{"formula": "orthorhombic YF3", "sg": "Pnma", "case": "Si on F's site, on the 4c site with 3 Y + 8 F neighbours at a mean 2.63 Å", "xc": "r²SCAN", "remark": "this charge state isn't settled", "r_min(Si–F), charge state q = +5 [Å]": 1.68, "off-centre displacement of the Si atom at charge +5 [Å]": 1.84, "r_min(Si–F), charge state q = +3 [Å]": 1.76, "off-centre displacement of the Si atom at charge +3 [Å]": 1.49, "r_min(Si–F), charge state q = +1 [Å]": 1.85, "off-centre displacement of the Si atom at charge +1 [Å]": 0.83}